Computed values

Task: estimate the DFT (PBE) result for monoclinic Ti₃V₃C₂N₄ [C2/m, #12] (+2.4% biaxial strain in the (001) plane, other dimensions held).
Answer: density of states within about 0.4 eV of the Fermi level 0.533 states/eV per atom, energy relative to the unstrained cell 19.81 meV/atom and mean in-plane stress, positive in tension 13.49 GPa

Task: estimate the DFT (r2SCAN) result for Al5GaN6 [P3m1].
Answer: volume 10.6 Å³ per atom